Simulation summary

r2SCAN+U run on orthorhombic MnF3 [Pbam] finished: mean spins with what they induce (Mn) = 4 μB
r²SCAN run on monoclinic Au8Zn2Al [C2/m] finished: field gradient Vzz (Zn) = -3.74 ×10²¹ V/m², field gradient's asymmetry (Zn) = 0.81, quadrupole coupling size (Zn) = 11.0 MHz, highest NQR line (Zn) = 3.01 MHz, field gradient Vzz (Al) = 2.16 ×10²¹ V/m², field gradient's asymmetry (Al) = 0.83
r2SCAN+rVV10 run on Pu3Br3F5 [P-62m] finished: volume = 24.3 Å³/atom
r²SCAN run on tetragonal La5Co2Cu [I4/mcm] finished: electrons per atom (filled shells, La 5d) = 2.4, band centre from the Fermi level (filled shells, La 5d) = -1.57 eV, electrons per atom (filled shells, La 4f) = 0.2, band centre from the Fermi level (filled shells, La 4f) = -1.15 eV, electrons per atom (filled shells, Co 3d) = 7.9, band centre from the Fermi level (filled shells, Co 3d) = -1.68 eV
r²SCAN run on cubic MgFeRh2 [Fm-3m] finished: reflectance (450 nm) = 62 %, reflectance (550 nm) = 60 %, reflectance (633 nm) = 59 %, reflectance (650 nm) = 59 %
HSE run on monoclinic Li2CuPdO4 [P2/m] finished: theoretical band gap = 2.18 eV
r²SCAN run on orthorhombic EuY3 [Imm2], 151Eu Mössbauer spectrum finished: isomer shift against EuF3 (Eu) = -3.6 mm/s, quadrupole coupling (Eu) = 5.19 mm/s, field gradient Vzz (Eu) = 4.13 ×10²¹ V/m², field gradient's asymmetry (Eu) = 0.96
r²SCAN run on monoclinic TmScO2Te [P21/m] finished: formation energy = -3.20 eV/atom